vdW-DF-cx gives trigonal C6Ta5Ti in P-3m1 a DOS within ~0.4 eV of E_F of 0.312 states/eV per atom.
rev-vdW-DF2 predicts that monoclinic BrClCu in P2/m has a DOS within ~0.4 eV of E_F of 0.542 states/eV per atom, a spin polarisation of the electronic states near the Fermi level of -15.58 % and a maximum spin magnetic moment on a single atom of 0.453 μB.
DFT (r2SCAN) predicts that Sr2CaAu3Si6 in C2/m (on the lattice of Sr2CaPd3Si6) (remark: doubtful: it relaxed to a cell whose proportions differ from the given one's by over 8%) has a DOS within ~0.4 eV of E_F of 0.280 states/eV per atom.
mBEEF predicts that triclinic Al2BaCd3Si2SrZn in P1 has a DOS within ~0.4 eV of E_F of 0.262 states/eV per atom.
DFT (LDA) predicts that PdGaTe4 in P-1 has a DOS within ~0.4 eV of E_F of 0.481 states/eV per atom.
r2SCAN+SOC predicts that tetragonal Al4Cu4Mo3V in I4mm (8 GPa) has a DOS within ~0.4 eV of E_F of 0.442 states/eV per atom.
OFR2 predicts that trigonal Al4Bi3In2P3 in P3m1 has a DOS within ~0.4 eV of E_F of 0.142 states/eV per atom.
Experiment gives MnB2 (P6/mmm) an ordered moment of 2.6 μB (for Mn, 77 K). hybrid DFT (HSE06) gives AlB2-type manganese diboride a DOS within ~0.4 eV of E_F of 0.087 states/eV per atom and a maximum spin magnetic moment on a single atom of 3.616 μB.
DFT (r2SCAN) gives triclinic NiTa5 in P-1 a DOS within ~0.4 eV of E_F of 0.856 states/eV per atom and an ω_max(Γ) of the simulation cell of 192.7 cm-1.
DFT-PBEsol gives monoclinic Hf3MoSi2 in P2/m (remark: doubtful: the average over energy may be far from the value at the Fermi level itself, and can even change the other way) a DOS within ~0.4 eV of E_F of 0.568 states/eV per atom.
N12 predicts that rhombohedral GaMnRu2 in R-3m has a DOS within ~0.4 eV of E_F of 0.487 states/eV per atom and a maximum spin magnetic moment on a single atom of 2.372 μB.
DFT (LDA) predicts that tetragonal AlBi5In4 in I-4 has a DOS within ~0.4 eV of E_F of 0.108 states/eV per atom.
hybrid DFT (HSE06) gives tetragonal AlIn3Ti6Zn2 in I4mm a DOS within ~0.4 eV of E_F of 0.612 states/eV per atom.
HSEsol gives orthorhombic B8CaMgNb2 in Immm a DOS within ~0.4 eV of E_F of 0.174 states/eV per atom.
AM05 gives tetragonal Lu4NbSi4V3 in I-42m a DOS within ~0.4 eV of E_F of 0.856 states/eV per atom.
DFT (LDA) gives hexagonal Au2Nb in P6/mmm a DOS within ~0.4 eV of E_F of 0.347 states/eV per atom.
HISS predicts that YTi2Ir2 in Fmmm has a DOS within ~0.4 eV of E_F of 0.676 states/eV per atom.
r2SCAN+rVV10 predicts that monoclinic HfNbSe8Zr2 in C2/m (+2% (100) biaxial strain) has a DOS within ~0.4 eV of E_F of 0.352 states/eV per atom, a strain energy E_s of 5.169 meV/atom and an average in-plane stress (σ_xx + σ_yy)/2 (tensile > 0) of 1.613 GPa.
OFR2 predicts that tetragonal BiHf2SbTi2 in I4mm has a DOS within ~0.4 eV of E_F of 0.694 states/eV per atom.
OFR2 predicts that WC-type molybdenum mononitride in P-6m2 has a DOS within ~0.4 eV of E_F of 0.557 states/eV per atom.
hybrid DFT (HSE06) predicts that hexagonal AlC2Ti2V in P63mc has a DOS within ~0.4 eV of E_F of 0.292 states/eV per atom.
TM gives Mg2HfZr3In6 in I4mm a DOS within ~0.4 eV of E_F of 0.554 states/eV per atom.
DFT-PBEsol gives monoclinic GdLaMg2Pt4Sc4 in C2/m a DOS within ~0.4 eV of E_F of 0.845 states/eV per atom, a spin polarisation of the electronic states near the Fermi level of -9.14 %, a modulus of rigidity (Hill average) of 26.22 GPa, a Hill Young's modulus E_H of 70.96 GPa, an ω_max(Γ) of the simulation cell of 301.5 cm-1 and a maximum spin magnetic moment on a single atom of 7.065 μB.
DFT (r2SCAN) predicts that Y2Co3Ge in R-3m has a DOS within ~0.4 eV of E_F of 1.050 states/eV per atom and an ω_max(Γ) of the simulation cell of 278.1 cm-1.
vdW-DF3-opt2 gives tetragonal AgAu6CuSc4 in I4mm a DOS within ~0.4 eV of E_F of 0.360 states/eV per atom.
DFT (r2SCAN) gives trigonal InPd9Sb2 in P-3m1 (+4.5% shear deformation between [0001] and [1-100]) a DOS within ~0.4 eV of E_F of 0.358 states/eV per atom, a strain energy E_s of 4.787 meV/atom and a shear stress component of 2.027 GPa.
AM05 gives monoclinic Ag4As3Ba2SbSr2 in Cm a DOS within ~0.4 eV of E_F of 0.065 states/eV per atom.
rVV10 gives Nb4S3Se2Te3 in P3m1 a DOS within ~0.4 eV of E_F of 0.811 states/eV per atom.
hybrid DFT (HSE06) predicts that SrCu4Ag in R3m has a DOS within ~0.4 eV of E_F of 0.326 states/eV per atom, a modulus of rigidity (Hill average) of 18.90 GPa, a Hill Young's modulus E_H of 51.19 GPa, an ω_max(Γ) of the simulation cell of 227.2 cm-1, a polycrystalline Poisson's ratio ν (Hill average) of 0.354 and a longitudinal acoustic velocity (polycrystalline average) of 3.449 km s⁻¹.
DFT (r2SCAN) predicts that monoclinic Ag2GeTe3 in Cm has a DOS within ~0.4 eV of E_F of 0.252 states/eV per atom.
DFT (r2SCAN) predicts that orthorhombic CaLaP4Ru4 in Cmmm has a DOS within ~0.4 eV of E_F of 0.373 states/eV per atom, an ω_max(Γ) of the simulation cell of 399.2 cm-1 and an energy of mixing ΔE_mix (reference states: CaRu2P2 and LaRu2P2, both in space group I4/mmm) of 6.359 meV/atom.
DFT (LDA) predicts that tetragonal Co2GaTa in I4/mmm has a DOS within ~0.4 eV of E_F of 0.765 states/eV per atom, a spin polarisation of the electronic states near the Fermi level of -8.53 % and a maximum spin magnetic moment on a single atom of 0.761 μB.